First-principles data

According to r²SCAN+rVV10, M'-LuTaO4 in #13 has a net moment of 0.00 μB/atom.
At the r²SCAN+rVV10 level, Ba2HfTe2Se2 in #139 shows a net moment of 0.00 μB/atom.
At the r²SCAN level, Ca3Zn6Ga5 in #12 shows a net moment of 0.00 μB/atom.
At the r²SCAN level, Rb2TlBiF6 in #87 shows a net moment of 0.00 μB/atom.
At the GGA-PBEsol level, LaCd2 in P6/mmm shows a net moment of 0.00 μB/atom.
According to r²SCAN+rVV10, HF·H2O in #143 has a net moment of 0.00 μB/atom.
At the r²SCAN level, KLi2Cu3N2 in #5 shows a net moment of 0.00 μB/atom.
At the GGA-PBE level, Ti2NiH4 in #139 shows a net moment of 0.00 μB/atom.
At the r²SCAN+rVV10 level, InF in Cmcm shows a net moment of 0.00 μB/atom.
At the r²SCAN level, Ca4Ru7Sb6 in Im-3m shows a net moment of 0.00 μB/atom.
According to r²SCAN+U, RaBaNi2O6 in #187 has a net moment of 0.00 μB/atom.
According to r²SCAN, CoNiBeSi2 in #156 has a net moment of 0.00 μB/atom.
According to r²SCAN+rVV10, Cs2CdGeTe4 in I-42m has a net moment of 0.00 μB/atom.
According to r²SCAN, V2WRu2Si in P-3m1 has a net moment of 0.00 μB/atom.
According to r²SCAN, KCaRhH6 in #216 has a net moment of 0.00 μB/atom.
At the r²SCAN level, Ac3AlN in #127 shows a net moment of 0.00 μB/atom.